At the r2SCAN+rVV10 with HSE06 band edges level, Cl on S's site in PtP2S6 (C2) (site 4c at 0.24 -0.0 0.76, in the growth that favours it most) shows an energy of formation for net charge +1 with the electron chemical potential at the VBM of 0.29 eV, an energy of formation for net charge 0 with the electron chemical potential at the VBM of 1.03 eV and an energy of formation for net charge -1 with the electron chemical potential at the VBM of 2.76 eV. At the r2SCAN with HSE06 band edges level, interstitial H in Ca2PtSnO6 (P21/c) (in the growth that favours it most) shows an energy of formation for net charge +1 with the electron chemical potential at the VBM of -0.31 eV, an energy of formation for net charge 0 with the electron chemical potential at the VBM of 1.71 eV and an energy of formation for net charge -1 with the electron chemical potential at the VBM of 4.32 eV. According to r2SCAN with HSE06 band edges, S on O's site in Y6SeO12 (R-3) (site 18f at 0.04 0.18 0.89, in equilibrium with the phases into which the crystal would decompose) (remark: further charges may be stable) has an energy of formation for net charge +3 with the electron chemical potential at the VBM of 4.46 eV, an energy of formation for net charge +2 with the electron chemical potential at the VBM of 4.94 eV, an energy of formation for net charge +1 with the electron chemical potential at the VBM of 7.04 eV and an energy of formation for net charge 0 with the electron chemical potential at the VBM of 7.97 eV. At the r2SCAN+rVV10 with HSE06 band edges level, interstitial Se in NaDySe2 (R-3m) (in the growth that favours it most) (remark: further charges may be stable) shows an energy of formation for net charge +2 with the electron chemical potential at the VBM of 1.25 eV, an energy of formation for net charge +1 with the electron chemical potential at the VBM of 1.59 eV, an energy of formation for net charge 0 with the electron chemical potential at the VBM of 1.90 eV and an energy of formation for net charge -2 with the electron chemical potential at the VBM of 6.98 eV. At the r2SCAN+rVV10 with HSE06 band edges level, a P-for-S substitution in 1T-platinum disulfide (at the chemical potential limit most favorable to the defect) shows an energy of formation for net charge 0 with the electron chemical potential at the VBM of 1.52 eV and an energy of formation for net charge -1 with the electron chemical potential at the VBM of 1.81 eV. At the r2SCAN with HSE06 band edges level, a Ho-for-Sr substitution in rhombohedral Sr$_2$O(CN$_2$) (R$\bar{3}$m) (at the chemical potential limit most favorable to the defect) (remark: further charges may be stable) shows an energy of formation for net charge +1 with the electron chemical potential at the VBM of -2.38 eV and an energy of formation for net charge -1 with the electron chemical potential at the VBM of 6.89 eV. According to r2SCAN with HSE06 band edges, a Ru vacancy in β-ruthenium tetraphosphide (most favourable growth environment for this defect, position 2i, (x, y, z) = (0.06, 0.63, 0.33)) (remark: further charges may be stable) has an energy of formation for net charge -1 with the electron chemical potential at the VBM of 2.67 eV and an energy of formation for net charge -2 with the electron chemical potential at the VBM of 3.93 eV. At the r2SCAN+rVV10 with HSE06 band edges level, the H interstitial in rhombohedral RbYS$_2$ (R$\bar{3}$m) (at the chemical potential limit most favorable to the defect) shows an energy of formation for net charge +1 with the electron chemical potential at the VBM of 0.05 eV and an energy of formation for net charge -1 with the electron chemical potential at the VBM of 4.26 eV.